Calculated properties

We ran rev-vdW-DF2 on the band of the antisymmetric C-H stretch of CH3 bonded to N (the highest in wavenumber of 3 such; one mode per cell) at the reacting site before the step O-H* + (O)2Hf(NEtMe)2* → (O)3Hf(NEtMe)* + HNEtMe (earlier: Hf(NEtMe)4 binds at O-H and loses NEtMe as HNEtMe, then the grafted group loses NEtMe as HNEtMe to another O-H) on amorphous SiO2 with 4.1 OH/nm² (1.5 nm² cell) (remark: one small patch, and a learned potential made the glass) and found that its avg. bond length (stretching bonds) is 1.099 angstrom.